First-principles data

Q: What does DFT-r2SCAN give for magnesium-site calcium in Rb2MgMnF6 (P4/mmm) (on 1 of 4 sublattice sites) (remark: not the ground state)?
A: The cell spin magnetic moment is 20 μ_B and the maximum site-projected spin moment is 4.395 μ_B.

Q: What does DFT-PBEsol give for barium-site yttrium in Ba2V2O7 (C2/m) (doped with 25% yttrium)?
A: The cell spin magnetic moment is 1 μ_B and the maximum site-projected spin moment is 0.185 μ_B.

Task: estimate the DFT (LDA) result for zinc-site vanadium (site 1 of 3) in Cd3HgZn3Te7 (R3m) (on 1 of 9 sublattice sites) (remark: doubtful: the moment doesn't fit the electron count, so bands are partly filled on this k-mesh).
Answer: cell spin magnetic moment 2.778 μ_B and maximum site-projected spin moment 2.676 μ_B

Q: What does GAM give for vanadium-site cobalt in Ca3V2O8 (C2/m) (on 1 of 8 sublattice sites)?
A: The cell spin magnetic moment is 3.999 μ_B and the maximum site-projected spin moment is 2.308 μ_B.

Task: estimate the DFT-r2SCAN result for a neutral Zn vacancy (site 1 of 4) in Mg3Zn4S2Se5 (R3m) (42-atom cell) (remark: doubtful: the moment doesn't fit the electron count, so bands are partly filled on this k-mesh).
Answer: cell spin magnetic moment 1.75 μ_B and maximum site-projected spin moment 0.304 μ_B

Task: estimate the DFT-PBEsol result for fluorine-site chlorine in RaMoF6 (R-3m) (on 1 of 18 sublattice sites).
Answer: cell spin magnetic moment 6 μ_B and maximum site-projected spin moment 1.240 μ_B

Q: What does DFT-HSE06 give for titanium-site iridium in LT-TiPtGe (on 1 of 8 sublattice sites)?
A: The cell spin magnetic moment is 1 μ_B and the maximum site-projected spin moment is 0.491 μ_B.

Q: What does DFT-PBEsol give for indium-site ruthenium in CdIn2O4 (I41/amd) (on 1 of 8 sublattice sites) (remark: doubtful: the moment doesn't fit the electron count, so bands are partly filled on this k-mesh)?
A: The cell spin magnetic moment is 1.111 μ_B and the maximum site-projected spin moment is 0.799 μ_B.